{"formula": "bond-breaking step that turns adsorbed AlCl2F into adsorbed AlCl2 plus fluorine adatom on Al/Rh-terminated RhAl(110)", "xc": "optB88-vdW//rev-vdW-DF2", "remark": "this method puts whole depositions too far uphill", "reaction energy (each species adsorbed separately) [eV]": 0.61}
{"formula": "rs-AlN with 4.17 cation% Mg and 4.17 cation% Ti", "case": "fully relaxed, single Al44Mg2Ti2N48 SQS", "xc": "r²SCAN+rVV10", "mean Bader charge of Al [e]": 2.54, "mean Bader charge of Ti [e]": 2.12, "mean Bader charge of Mg [e]": 1.71, "mean Bader charge of N [e]": -2.49}
{"formula": "CNH* on Al/Ir-terminated IrAl(110)", "xc": "rev-vdW-DF2", "remark": "this method missed its lab check", "formation energy (against CH4(g), NH3(g) and H2(g)) [eV]": 1.50}
{"formula": "B3 (zinc blende) AlN containing 6.25 at.% substitutional Zn (cation-site basis) and 2.08% compensating V_N (N-site basis)", "case": "fully relaxed, single Al45Zn3N47 SQS", "xc": "r²SCAN+rVV10", "remark": "not checked against measurements", "energy relative to the wurtzite phase [meV per formula unit]": 28.2}
{"formula": "zinc-blende GaAs", "sg": "F-43m", "case": "Si on As's site, charge -1, Td symmetry", "xc": "r²SCAN", "mean distance from Si to 4 Ga neighbours (for the defect's Si, 64-site cell, one k-point) [Å]": 2.372, "net spin moment [μB]": 0}
{"formula": "gas-phase reaction GaH2(vinyl) → GaH3 + C2H2", "xc": "ωB97M(2)//PBE0-D3(BJ)", "remark": "not checked against measurements", "activation enthalpy at 298 K (one step) [kJ/mol]": 205.1}
{"formula": "single Y atom on a suspended 1T-PtSe2 monolayer containing a single Pt vacancy", "xc": "HSE06+rVV10 on r²SCAN+rVV10 geometries", "remark": "the same calculation in r2SCAN+rVV10 missed its lab check; the atom pulls one of the sheet's from its place; a much deeper state that heals the lattice may be missing; a lower state that displaces an atom of the sheet isn't counted", "binding energy (at its deepest site, against the free atom, positive if bound) [eV]": 9.53, "energy relative to an adatom on the pristine sheet (at its deepest site) [eV]": -4.77}
{"formula": "gaseous SI⁺", "case": "triplet, cation of: sulfur monoiodide", "xc": "ωB97M-V//ωB97X-D3(BJ)", "remark": "the singlet is spin-contaminated, so the true gap is probably about twice this", "electronic energy of the singlet relative to the triplet [eV]": 0.29}
{"formula": "non-crystalline In-Ga oxide of metal composition In:Ga = 1:1", "case": "O atom (bonded to 1 In and 2 Ga at 1.91 to 2.16 Å), pristine structure from quench run 3", "xc": "LAK on r²SCAN geometries", "remark": "such values missed their lab check; a learned potential made the glass", "quadrupole coupling C_Q of ¹⁷O [MHz]": 3.34}
{"formula": "wurtzite AlN with Dy on 4.17% of the cation sites", "case": "stress-free, one quasi-random Al46Dy2N48 cell, lowest unconstrained path found for polarization reversal in 48 formula units", "xc": "HSE06 on r²SCAN+rVV10 geometries", "remark": "4f levels left out", "calculated band gap (at the transition state) [eV]": 4.8}
{"formula": "non-crystalline Ga-Zn oxide of metal composition Ga:Zn = 1:1", "case": "O atom (bonded to 2 Ga and 1 Zn; 1.76 Å from the defect) at interstitial H (charge -1; as a hydroxyl; nearest metals Ga at 2.4 Å, Ga at 2.5 Å, Zn at 2.5 Å, Ga at 2.7 Å and Ga at 2.9 Å)", "xc": "LAK on r²SCAN geometries", "remark": "such values missed their lab check; a learned potential made the glass; metals trap two of the electrons, and in HSE06 such forms are almost never as stable as charge +1; includes a lasting rearrangement of the glass", "quadrupole coupling C_Q of ¹⁷O [MHz]": -3.50}
{"formula": "sinoite (Si2ON2)", "case": "substitutional Hf on the Si site (HfSi)", "xc": "r²SCAN", "distance from the Hf atom to its nearest neighbour, O (charge +1) [Å]": 1.96, "displacement of the Hf atom from the lattice site (charge +1) [Å]": 0.26, "distance from the Hf atom to its nearest neighbour, O (charge 0) [Å]": 1.92, "displacement of the Hf atom from the lattice site (charge 0) [Å]": 0.20, "distance from the Hf atom to its nearest neighbour, O (charge -2) [Å]": 2.03, "displacement of the Hf atom from the lattice site (charge -2) [Å]": 0.48}
{"formula": "amorphous oxide with a metal composition of In:Ga:Zn = 1:3:2", "case": "O atom (bonded to 1 In and 2 Ga; 3.84 Å from the defect) at an O vacancy (charge 0; the missing O was bonded to 1 In, 1 Ga and 1 Zn; nearest metals Zn at 1.7 Å, In at 2.0 Å, Ga at 2.6 Å, Zn at 3.2 Å and Ga at 3.6 Å)", "xc": "HSE06 on r²SCAN geometries", "remark": "such values missed their lab check; a learned potential made the glass", "quadrupole coupling C_Q of ¹⁷O [MHz]": 2.21}
{"formula": "β-Ga2O3", "sg": "C2/m", "case": "P on O's site, charge +2, spin 1/2, on the O site with 3 Ga at a mean 1.91 Å, about C1 symmetry, nucleus: Ga with 3 O at 1.80 to 1.85 Å and 1 P at 2.24 Å, 2.24 Å from the atom with the most spin", "xc": "HSE", "remark": "this charge is never the stable one; the isotropic part lacks core polarization", "principal ⁶⁹Ga hyperfine value (smallest in size) [MHz]": -33.3, "principal ⁶⁹Ga hyperfine value (middle in size) [MHz]": -41.1, "principal ⁶⁹Ga hyperfine value (largest in size) [MHz]": -43.5}
{"formula": "O interstitial in amorphous In-Ga-O (In:Ga = 1:5)", "case": "at a site where it rests at charge 0 as a peroxide ion, with O bonded to Ga at 2.00 Å, Ga at 2.02 Å, and O bonded to Ga at 1.86 Å, In at 2.52 Å, Fermi level at the conduction band minimum, against ½O2", "xc": "r²SCAN", "remark": "a learned potential made the glass; not checked against measurements, and a related check on crystals missed; a single hole may be bound too weakly; one site in one model", "formation energy (charge -1) [eV]": 0.02}
{"formula": "bare TiN(100) slab", "case": "reaction [C4H9S]* + Mo(C6H6)2 → [C4H9S]Mo(C6H6)* + C6H6 at a full inhibitor layer of butanethiol (bound by BuSH → C4H9S* + ½ H2; 5.6 per nm²), slab cell with a surface area of 1.78 nm²", "xc": "r²SCAN+rVV10", "remark": "not checked against measurements; from a constrained structure, not a true saddle; its electronic state is in doubt; the reference layer relaxed to a lower form", "activation barrier (from the adsorbed state) [eV]": 5.60}
{"formula": "gas-phase reaction AsH2Cl → AsH + HCl", "xc": "ωB97M(2)//PBE0-D3(BJ)", "remark": "not checked against measurements", "reaction enthalpy at 298 K [kJ/mol]": 169.2}
{"formula": "one Cd atom on free-standing pristine monolayer 1H-WS2", "xc": "r²SCAN+rVV10", "remark": "this method missed its lab check", "binding energy (at its deepest site, against the free atom, positive if bound) [eV]": 0.21, "energy relative to the free atom (at the transition state for passing through) [eV]": 8.39, "energy relative to bulk Cd (at its deepest site) [eV]": 1.11, "energy relative to bulk Cd (at the transition state for passing through) [eV]": 9.72}
{"formula": "InGaZnO4 (amorphous)", "case": "O atom (bonded to 1 In, 1 Ga and 1 Zn; to 1 In, 1 Ga and 2 Zn without the defect; 2.72 Å from the defect) at an O vacancy (charge 0; the missing O was bonded to 1 In, 1 Ga and 1 Zn; nearest metals In at 1.4 Å, Ga at 1.6 Å, Zn at 2.3 Å, Zn at 2.8 Å and Zn at 3.0 Å)", "xc": "r²SCAN", "remark": "not checked against measurements; a learned potential made the glass; with the core hole its sign may differ", "initial-state O 1s binding-energy shift (relative to its element's mean in the defect-free film) [eV]": -0.09, "initial-state O 1s binding-energy shift (relative to the same atom without the defect) [eV]": 0.08}
{"formula": "amorphous In-Ga-Zn oxide (In:Ga:Zn = 3:1:2)", "case": "O atom (bonded to 1 In and 2 Zn; 3.89 Å from the defect) at interstitial H (charge -1; as a hydroxyl; nearest metals Zn at 2.5 Å, Ga at 2.6 Å, Zn at 2.6 Å, Zn at 2.6 Å and In at 2.7 Å)", "xc": "HSE06 on r²SCAN geometries", "remark": "such values missed their lab check; a learned potential made the glass; it may ionize in a larger cell; metals trap two of the electrons, and in HSE06 such forms are almost never as stable as charge +1; includes a lasting rearrangement of the glass", "quadrupole coupling C_Q of ¹⁷O [MHz]": 4.35}
{"formula": "Mo(110) (clean surface)", "case": "C atom (bonded to H, O and C, and to Mo of the surface) of intact adsorbed benzaldehyde, adsorption density 0.89 nm⁻²", "xc": "r²SCAN ΔSCF on r²SCAN+rVV10 geometries", "remark": "its lab check passed, but had no case like this", "core-level C 1s binding energy (from the Fermi level, calibrated to one measured line) [eV]": 285.72}
{"formula": "gas-phase reaction Cu(P(CH3)3)Cp → CuCp + P(CH3)3", "xc": "a collision-limit estimate on CCSD(T)//PBE0-D3(BJ) with Lindemann falloff", "remark": "not checked against measurements", "log10 of an upper bound on the rate constant in s⁻¹ (300 °C, in 100 Pa of N2)": -2.4}
{"formula": "CF2 adsorbed on bare hexagonal La2O3(0001)", "case": "coverage 0.83 per nm², reacted: split into CO (with O from the surface, on La) and 2 × F (on La), 2 C-F bonds opened", "xc": "ωB97M-V//r²SCAN+rVV10", "remark": "not checked against measurements; other products may be lower", "reactive adsorption energy from the gas (negative if exothermic) [eV]": -4.65}
{"formula": "AlN", "case": "substitutional P on the Al site (PAl), in the q = -2 charge state", "xc": "r²SCAN", "remark": "such values missed their lab check, which had only other elements", "initial-state Al 2p binding-energy shift from the perfect crystal (mean over 2 atoms 2.5 Å from the defect's centre) [eV]": -0.81, "initial-state Al 2p binding-energy shift from the perfect crystal (mean over 2 atoms 2.9 Å from the defect's centre) [eV]": -1.00, "initial-state Al 2p binding-energy shift from the perfect crystal (mean over 2 atoms 3.1 Å from the defect's centre) [eV]": -0.54, "initial-state Al 2p binding-energy shift from the perfect crystal (mean over 2 atoms 3.2 Å from the defect's centre) [eV]": -0.80, "initial-state Al 2p binding-energy shift from the perfect crystal (mean over 2 atoms 3.6 Å from the defect's centre, the lower in value of 2 sorts there) [eV]": -1.33, "initial-state Al 2p binding-energy shift from the perfect crystal (one atom 3.6 Å from the defect's centre, the higher in value of 2 sorts there) [eV]": -1.30}
{"formula": "the gas-phase reaction Pt(PF3)3 → Pt(PF3)2 + PF3", "xc": "ωB97M(2)//PBE0-D3(BJ)", "remark": "not checked against measurements", "bond dissociation enthalpy at 298 K [kJ/mol]": 133.0}
{"formula": "*SiClF2 → *SiF2 + *Cl on NiSi2(111) (Si-terminated)", "xc": "optB88-vdW//rev-vdW-DF2", "remark": "the same calculation in rev-vdW-DF2 missed its lab check", "activation barrier from the adsorbed reactant [eV]": 0.87}
{"formula": "amorphous Al2O3 with 7.2 OH per nm²", "case": "reaction [C2H3O2]* + Mo(cht)(CO)3 → [C2H3O2]Mo(cht)(CO)2* + CO (Mo(cht)(CO)3 = tricarbonyl(cycloheptatriene)molybdenum) at a full inhibitor layer of acetic acid (bound by AcOH + OH* → C2H3O2* + H2O; 5.4 per nm²), less one molecule per cell,, 1.11 nm² cell, gas at 10 Pa", "xc": "transition-state theory on r²SCAN+rVV10", "remark": "not checked against measurements; one patch of a glass that a learned potential made; the reference layer relaxed to a lower form; the slab has a lower form; with estimated vibrations", "Arrhenius activation energy of desorption of the gaseous product (250 °C) [eV]": 0.20, "log10 of the prefactor of desorption of the gaseous product in s⁻¹ (250 °C)": 14.4, "log10 of the rate constant of desorption of the gaseous product in s⁻¹ (250 °C)": 12.4}
{"formula": "beta-Si3N4", "sg": "P63/m", "case": "substitutional B on the Si site neighboring a N-site vacancy (BSi–VN), charge +1, spin 1/2, on the N site with 3 Si at a mean 1.73 Å, about Cs symmetry, nucleus: B with 3 N at 1.47 to 1.50 Å, part of the defect, 3.67 Å from the atom with the most spin", "xc": "PBEsol on HSE06 geometries", "remark": "this charge is never the stable one", "isotropic ¹¹B hyperfine coupling a [MHz]": -0.07, "axial ¹¹B hyperfine coupling b (A∥ = a + 2b) [MHz]": 0.62, "quadrupole coupling eQVzz/h of ¹¹B [MHz]": 3.09, "net spin on the atom (in its Voronoi cell) [electrons]": 0.017}
{"formula": "c-BAs", "case": "substitutional Mg on the B site (MgB), defects of charge -1 at 1×10²⁰ cm⁻³, 300 K, single-mode relaxation time approximation, no scattering by free electrons or holes", "xc": "r²SCAN + T-matrix and Boltzmann transport", "remark": "this method missed its lab check on dopants that give free carriers", "phonon frequency (below which 50% of the heat is carried) [THz]": 2.5, "phonon mean free path (below which 50% of the heat is carried) [nm]": 280}
{"formula": "Cu native-oxide surrogate, Cu2O(100) with 5.6 bridging OH per square nanometer", "case": "reaction SiMe3(NMe2) → SiMe3* + NMe2* (with further changes of bonds; SiMe3(NMe2) = (dimethylamino)trimethylsilane), 10 Pa gas pressure, 1.43 nm² cell", "xc": "transition-state theory on optB88-vdW//r²SCAN+rVV10", "remark": "r2SCAN+rVV10 missed its lab check on sticking probabilities; with estimated vibrations", "log10 of the rate constant of the reaction from the adsorbed state in s⁻¹ (250 °C)": -3.7}
{"formula": "amorphous In-Ga-Zn oxide (In:Ga:Zn = 10:1:1)", "case": "O atom (neighbours In at 2.06 Å (which has 5 O), In at 2.10 Å (6 O), In at 2.11 Å (5 O)), defect-free, quenched sample 1, 1 eV broadening, energy scale calibrated to ZnO's measured peak", "xc": "LAK with a full core hole on r²SCAN geometries", "remark": "such values missed their lab check; a learned potential made the glass", "onset of the O K-edge absorption (where the cross-section reaches 0.25 Mb) [eV]": 531.46, "centroid of the O K-edge absorption (over 528 to 548 eV) [eV]": 538.21, "peak energy of the O K-edge absorption (1st of 3 peaks) [eV]": 532.9, "peak energy of the O K-edge absorption (2nd of 3 peaks) [eV]": 534.6, "peak energy of the O K-edge absorption (3rd of 3 peaks) [eV]": 538.0}
{"formula": "adsorbed Ni atom on Si-terminated NiSi(011) (MnP type)", "case": "most stable bulk-truncated termination", "xc": "PBEsol + transition-state theory with r²SCAN vibrations", "remark": "the same calculation in r2SCAN missed its lab check on pure metals' adatoms", "log10 of the defect's own diffusion coefficient in cm²/s at 300 °C (across [100])": -8.5, "log10 of the surface mass-transport diffusivity δD in cm³/s at 100 °C (across [100], stoichiometric crystal)": -34.8, "log10 of the surface mass-transport diffusivity δD in cm³/s at 300 °C (across [100], stoichiometric crystal)": -26.2, "log10 of the surface mass-transport diffusivity δD in cm³/s at 400 °C (across [100], stoichiometric crystal)": -23.8}